With HSE06+D3(BJ), we obtain for orthorhombic ordered Mo0.5W0.5Te2 (Pmn21) (remark: doubtful: the cell's symmetry or starting geometry may have kept it from a lower structure) an enthalpy of mixing ΔH_mix from the P21/m end members MoTe2 and WTe2 of 0.405 meV atom⁻¹.
Calculations on an orthorhombic HfAuIn(0 0 1) slab (Cmcm) (film thickness 8.4 Å) with r2SCAN yield a WF of 3.89 eV.
With PBEsol+DMFT, we obtain for the (110) surface of Mo3Cr (P4/mmm) (8.7 Å film) a largest lasting magnetic moment of any d shell in the paramagnetic regime of 0.530 Bohr magnetons, a largest instantaneous d-shell magnetic moment of 2.135 Bohr magnetons and an effective mass enhancement of 1.248.
Calculations on a neutral v_Na center in cubic NaLuRuH6 (F-43m) (cell size N_atoms = 36) with HSE06 yield a computed widest DOS gap near the Fermi level E_F of 3.086 eV, a computed highest occupied to lowest unoccupied eigenvalue gap of 0.000 eV, a M_tot per cell of 1 Bohr magnetons and a maximum local spin moment of 0.220 Bohr magnetons.
Calculations on a neutral v_Ti center (4-fold site) in tetragonal BaTi4O6 (P4/mmm) (cell size N_atoms = 33) with HSE12s yield a near-Fermi-level density of states (DOS, window half-width ≈ 0.4 eV) of 0.230 states/eV per atom.
Calculations on Al4P3N (Pm-3m) with PBEsol (remark: doubtful: the cell and its end members may not have kept one structure) yield an enthalpy of mixing ΔH_mix from the Fm-3m end members AlN and AlP of 383.9 meV atom⁻¹.
Calculations on V substituting for Mo in beta-MoSi2 (P6222) (1 in 9) with SCAN+rVV10 yield a computed highest occupied to lowest unoccupied eigenvalue gap of 0.000 eV.
Calculations on a Sb_In center (6-fold site) in trigonal Pt2In3 (P-3m1) (substitution level 1/18) with PBEsol yield a ΔE_sub of 0.86 eV.
With PET-MAD-S 1.6 (machine-learned potential), we obtain for cubic Sc6Sn2N (Fm-3m) a longitudinal acoustic velocity (polycrystalline average) of 4.908 km/s, a shear sound speed (polycrystalline) of 2.549 km/s and a Debye temperature Θ_D from the average sound velocity of 313.0 K.
With r²SCAN+D3(BJ)-ATM, we obtain for a t-HfO2(1 0 1) slab (film thickness 11.7 Å) a surface energy γ of 1.49 J/m^2.
Calculations on monoclinic ordered In0.3Ga0.3Al0.4P0.6Sb0.4 (Cm) with PBEsol yield an E_f of -0.20 eV/atom.
Calculations on hexagonal MoRu4Co (P-6m2) with PBEsol+DMFT yield a largest lasting magnetic moment of any d shell in the paramagnetic regime of 0.692 Bohr magnetons, a largest instantaneous d-shell magnetic moment of 1.766 Bohr magnetons and an effective mass enhancement of 1.534.